tetragonal WRhPdPt in P4mm, no. 99 | r²SCAN | theoretical band-gap energy: 0.00 eV
Ag2BiCuF8 in P-1 | r²SCAN | theoretical band-gap energy: 0.00 eV
trigonal CeGdSi2Br2 in P3m1, no. 156 | HSE | theoretical band-gap energy: 0.00 eV
Tl2CuVCl6 in P-3m1 | HSE | theoretical band-gap energy: 1.68 eV
triclinic KTlS4 in P1, no. 1 | r2SCAN+rVV10 | theoretical band-gap energy: 0.70 eV
rhombohedral Na4SrAs2 in R-3m, no. 166 | HSE | theoretical band-gap energy: 1.13 eV
monoclinic Rb2PbSn2S4 in C2/m, no. 12 | HSE | theoretical band-gap energy: 1.32 eV
orthorhombic Mn2ScO4 in Imma, no. 74 | r2SCAN+U | theoretical band-gap energy: 0.94 eV
monoclinic Sr2CaOsO6 in P21/c, no. 14 | r²SCAN | theoretical band-gap energy: 0.17 eV
tetragonal Pd7BiAs2 in I4/mmm, no. 139 | r²SCAN | theoretical band-gap energy: 0.00 eV
tetragonal K4ReO5 in I4, no. 79 | HSE | theoretical band-gap energy: 2.13 eV
orthorhombic MnRu3Ga2 in Cmmm, no. 65 | r²SCAN | theoretical band-gap energy: 0.00 eV
tetragonal Sr2FeSnO6 in P4/mmm, no. 123 | HSE | theoretical band-gap energy: 0.00 eV
hexagonal Ta2Co3Si in P63/mmc, no. 194 | r²SCAN | theoretical band-gap energy: 0.00 eV
NaBeCl3 in P-1 | HSE | theoretical band-gap energy: 7.09 eV
monoclinic CsTiP2O7 in P21/c, no. 14 | HSE | theoretical band-gap energy: 3.09 eV
MgSn3Cl8 in C222 | HSE | theoretical band-gap energy: 2.40 eV
monoclinic NaTaCl6 in P21/c, no. 14 | HSE | theoretical band-gap energy: 4.08 eV
α-Zr(HPO4)2·H2O | HSE | theoretical band-gap energy: 6.84 eV
orthorhombic CoPd2Al2 in Cmmm, no. 65 | r²SCAN | theoretical band-gap energy: 0.00 eV
orthorhombic Sr2BiTe in Cmcm, no. 63 | HSE | theoretical band-gap energy: 0.00 eV
Li2CaUSe4 in P2/m | HSE | theoretical band-gap energy: 2.28 eV
linarite (PbCu(SO4)(OH)2) | HSE | theoretical band-gap energy: 3.85 eV
monoclinic PaU2PuAs4 in P2/m, no. 10 | HSE | theoretical band-gap energy: 0.00 eV